Q: What does r²SCAN+rVV10 give for Pu2AcTl3Se6 (space group C2/m, #12)?
A: The formation energy is -1.5 eV/atom.

Task: estimate the r²SCAN+U result for Np2LiNa3O6 (space group C2/m, #12).
Answer: formation energy -2.7 eV/atom

Task: estimate the r2SCAN result for Sn2AgBa (space group Cmcm, #63).
Answer: formation energy -0.5 eV/atom

Q: What does r2SCAN give for Sr3Sn13 (space group Amm2)?
A: The formation energy is -0.2 eV/atom.

Q: What does r2SCAN give for Mn2Sr2Si2C (space group C2/m, #12)?
A: The formation energy is -0.3 eV/atom.

Task: estimate the r2SCAN result for ReHoSr2O6 (space group Fm-3m, #225).
Answer: formation energy -2.9 eV/atom

Task: estimate the r2SCAN result for Al3Au4Ca (space group P4/mmm, #123).
Answer: formation energy -0.5 eV/atom

Task: estimate the r2SCAN result for Ag4Al (space group P213).
Answer: formation energy -0.1 eV/atom

Q: What does r2SCAN give for Sn3PtIr2Y3 (space group P-62m, #189)?
A: The formation energy is -1.0 eV/atom.

Q: What does r²SCAN+U give for RbLuFeO3 (space group Cmcm)?
A: The formation energy is -2.4 eV/atom.

Q: What does r2SCAN give for CaPd4In6 (space group P-6m2)?
A: The formation energy is -0.6 eV/atom.

Q: What does r2SCAN give for SnCu2La2 (space group Cmmm, #65)?
A: The formation energy is -0.5 eV/atom.

Task: estimate the r2SCAN result for AuCuO2 (space group I4_122, #98).
Answer: formation energy -0.3 eV/atom

Task: estimate the r2SCAN result for SnGa2InS6 (space group C2/c, #15).
Answer: formation energy -0.6 eV/atom

Task: estimate the r²SCAN+rVV10 result for NbCr2Se6 (space group C2/m, #12).
Answer: formation energy -0.8 eV/atom

Q: What does r²SCAN+rVV10 give for C18F16 (space group P-1)?
A: The formation energy is -0.9 eV/atom.